{"compound": "Cu2ZnGeSTe3", "space_group": "Cm", "system": "+1.2% biaxial strain in the (001) plane", "method": "MACE-MPA-0 (machine-learned potential)", "cell volume per atom [A^3/atom]": 26.1}